Computed values

Q: What does SevenNet-l3i5 (machine-learned potential) give for AlO3Ti [R3c]?
A: The second-order elastic constant C44 is 76.45 GPa.

Q: What does AM05 give for B32 CdLi?
A: The second-order elastic constant C44 is 39.36 GPa and the Poisson's ratio from the Hill-averaged bulk and shear moduli is 0.306.